[MACE-MPA-0 (machine-learned potential)] Sc2AuZnGe2 (Pmm2, No. 25): compression modulus = 87 GPa